According to r²SCAN+rVV10, Ga₀.₃Ge₀.₁₅Se₀.₅₅ glass (remark: a learned potential made the glass) has a mass per unit volume of 4.783 g/cc, a Young's modulus of elasticity of 35.4 GPa, an average coordination number Z of 3.18, a bond length (mean) of 2.480 Å and an energy of formation from the elements of -0.452 eV atom⁻¹. According to r²SCAN+rVV10, amorphous Sb27S51Se22 (remark: a learned potential made the glass) has a mass per unit volume of 3.962 g/cc, a Young's modulus of elasticity of 17.9 GPa, a bond length (mean) of 2.444 Å and an energy of formation from the elements of -0.0708 eV atom⁻¹. At the r²SCAN with HSE06's shift level, SiMgOxNy glass (Si:Mg = 80:20, O:N = 83:17) (remark: a learned potential made the glass) shows a calculated optical gap E_opt from Tauc extrapolation of 5.51 eV and a n at 633 nm of 1.599. According to r²SCAN, Ge₀.₁Sb₀.₂₅Te₀.₁Se₀.₅₅ glass (remark: a learned potential made the glass) has a static relative permittivity of 20.4. At the r²SCAN+rVV10 level, Pb₀.₅Nb₀.₃Bi₀.₂O₁.₅₅ glass (remark: a learned potential made the glass) shows a mass per unit volume of 7.202 g/cc, a Young's modulus of elasticity of 36.2 GPa, a mean cation coordination number of 5.15, a bond length (mean) of 2.248 Å and an energy of formation from the elements of -1.95 eV atom⁻¹. At the r²SCAN+rVV10 level, Ge₀.₀₆Sb₀.₁₇Te₀.₇₇ glass (remark: a learned potential made the glass) shows a mass per unit volume of 5.747 g/cc, a Young's modulus of elasticity of 20.3 GPa, an average coordination number Z of 2.58, a bond length (mean) of 2.853 Å and an energy of formation from the elements of 0.0559 eV atom⁻¹. At the r²SCAN level, amorphous 70.1SiO₂·29.9B₂O₃ (remark: a learned potential made the glass) shows a static relative permittivity of 3.59. According to r²SCAN+rVV10, Ta₀.₅₈Sr₀.₄₂O₁.₈₇ glass (remark: a learned potential made the glass) has a mass per unit volume of 6.626 g/cc, a Young's modulus of elasticity of 64.8 GPa, a mean cation coordination number of 6.27, a bond length (mean) of 2.270 Å and an energy of formation from the elements of -3.21 eV atom⁻¹. At the r²SCAN level, SiAlBOxNy glass (Si:Al:B = 56:23:21, O:N = 64:36) (remark: a learned potential made the glass) shows a static relative permittivity of 6.14. At the r²SCAN with HSE06's shift level, Zn₀.₆₁Ge₀.₃Sn₀.₀₉O₁.₃₉ glass (remark: a learned potential made the glass) shows a n at 633 nm of 1.928. According to r²SCAN, Si₀.₃₇La₀.₃₆Al₀.₂Ta₀.₀₇O₁.₇₅₅ glass (remark: a learned potential made the glass) has a form. energy of -3.291 eV atom⁻¹. At the r²SCAN level, B-C-H glass (13 at.% C and 9 at.% H, balance B, density 2.095 g/cm³) (remark: a learned potential made the glass) shows a static relative permittivity of 13.5. At the r²SCAN level, Ti₀.₈Nb₀.₁₂Pb₀.₀₈O₁.₉₈ glass (remark: a learned potential made the glass) shows a static relative permittivity of 30.8. According to r²SCAN+rVV10, amorphous Si71La29 oxide (remark: a learned potential made the glass) has a mass per unit volume of 3.615 g/cc, a Young's modulus of elasticity of 65.2 GPa, a mean cation coordination number of 4.80, a bond length (mean) of 1.974 Å and an energy of formation from the elements of -3.21 eV atom⁻¹. At the r²SCAN+rVV10 level, Si₃N₄ glass (remark: a learned potential made the glass) shows a mass per unit volume of 3.105 g/cc, a Young's modulus of elasticity of 275 GPa, a mean cation coordination number of 4.03, a bond length (mean) of 1.742 Å and an energy of formation from the elements of -1.08 eV atom⁻¹. At the r²SCAN with HSE06's shift level, amorphous Nb62La38 oxide (remark: a learned potential made the glass) shows a calculated optical gap E_opt from Tauc extrapolation of 4.43 eV and a n at 633 nm of 2.133. According to r²SCAN with HSE06's shift, amorphous Si78Mg22 oxynitride with 15% N (remark: a learned potential made the glass) has a calculated optical gap E_opt from Tauc extrapolation of 5.81 eV and a n at 633 nm of 1.608. At the r²SCAN level, amorphous Ti51Pb40Nb9 oxide (remark: a learned potential made the glass) shows a static relative permittivity of 26.5. At the r²SCAN with HSE06's shift level, Ge₀.₃Sn₀.₂₅Zn₀.₂₅W₀.₂O₁.₉₅ glass (remark: a learned potential made the glass) shows a calculated optical gap E_opt from Tauc extrapolation of 3.68 eV and a n at 633 nm of 1.912. According to r²SCAN, Ge₀.₂₅Te₀.₃₉Se₀.₃₆ glass (remark: a learned potential made the glass) has a static relative permittivity of 13.4. At the r²SCAN with HSE06's shift level, Ge₀.₁₆P₀.₁₅Te₀.₃₄Se₀.₃₅ glass (remark: a learned potential made the glass) shows a n at 1550 nm of 3.359. According to a learned potential, TaSiYOxNy glass (Ta:Si:Y = 45:40:15, O:N = 60:40) has a density (d) of 5.771 g/cc, a number density of 72.82 atoms/nm³ and a mean cation coordination number of 4.977. At the r²SCAN+rVV10 level, amorphous Ge20P10Se52Te18 (remark: a learned potential made the glass) shows a mass per unit volume of 4.363 g/cc, a Young's modulus of elasticity of 17.0 GPa, an average coordination number Z of 2.51, a bond length (mean) of 2.424 Å and an energy of formation from the elements of -0.0815 eV atom⁻¹. At the r²SCAN+rVV10 level, HfLuOxNy glass (Hf:Lu = 65:35, O:N = 50:50) (remark: a learned potential made the glass) shows a mass per unit volume of 9.956 g/cc, a Young's modulus of elasticity of 159 GPa, a mean cation coordination number of 5.71, a bond length (mean) of 2.181 Å and an energy of formation from the elements of -2.71 eV atom⁻¹. At the r²SCAN+rVV10 level, Ge₀.₀₆Se₀.₉₄ glass (remark: a learned potential made the glass) shows a mass per unit volume of 4.157 g/cc, a Young's modulus of elasticity of 11.3 GPa, an average coordination number Z of 2.12, a bond length (mean) of 2.365 Å and an energy of formation from the elements of 0.0430 eV atom⁻¹. According to r²SCAN, W₀.₇₄B₀.₂₆ glass (remark: a learned potential made the glass) has a mass per unit volume of 16.87 g/cc and an energy of formation from the elements of 0.150 eV atom⁻¹. According to r²SCAN+rVV10, Zn₀.₄₂Ga₀.₂₉Ge₀.₂₉O₁.₄₃₅ glass (remark: a learned potential made the glass) has a mass per unit volume of 5.109 g/cc, a Young's modulus of elasticity of 86.9 GPa, a mean cation coordination number of 4.50, a bond length (mean) of 1.910 Å and an energy of formation from the elements of -1.76 eV atom⁻¹. At the r²SCAN+rVV10 level, amorphous Ti58Bi33Zr9 oxide (remark: a learned potential made the glass) shows a mass per unit volume of 6.044 g/cc, a Young's modulus of elasticity of 94.0 GPa, a mean cation coordination number of 5.85, a bond length (mean) of 2.105 Å and an energy of formation from the elements of -2.77 eV atom⁻¹. At the r²SCAN+rVV10 level, Si₀.₆₁Mg₀.₂₈Al₀.₁₁O₁.₆₆₅ glass (remark: a learned potential made the glass) shows a mass per unit volume of 2.609 g/cc, a Young's modulus of elasticity of 86.6 GPa, a mean cation coordination number of 4.25, a bond length (mean) of 1.772 Å and an energy of formation from the elements of -2.99 eV atom⁻¹. At the r²SCAN level, La₀.₉Hf₀.₁O₁.₅₅ glass (remark: a learned potential made the glass) shows a static relative permittivity of 27.0. At the r²SCAN level, Si₀.₆₂Al₀.₂₅P₀.₁₃O₁.₉₄ glass (remark: a learned potential made the glass) shows a static relative permittivity of 4.07. At the r²SCAN level, Zn₀.₅₄Ga₀.₂₁W₀.₂Sn₀.₀₅O₁.₅₅₅ glass (remark: a learned potential made the glass) shows a static relative permittivity of 12.1.